First-principles data

According to GGA-PBE, MgW [Cmmm] (+1.5% biaxial strain in the (001) plane, other dimensions held) has a mean density of states in a window of roughly ±0.2 eV centred on E_F of 0.559 states/eV per atom, a mean magnitude of the group velocity on the Fermi surface of 4.964 10⁵ m/s, a strain energy E_s of 9.443 meV per atom and an average in-plane stress (tensile positive) of 5.655 GPa.